{"formula": "ordered Cs0.2K0.8H", "sg": "C2/m", "case": "(010) facet, 8.1 Å thick", "xc": "r2SCAN", "ionization energy [eV]": 3.46}
{"formula": "La-Zn-Sn compound La2Zn5Sn", "sg": "P21/m", "case": "substitutional Ca on the La site (Ca_La) (15-fold site), 1 out of 8", "xc": "optPBE-vdW", "remark": "doubtful: it includes the strain energy of another functional's geometry", "substitution energy [eV]": 0.56}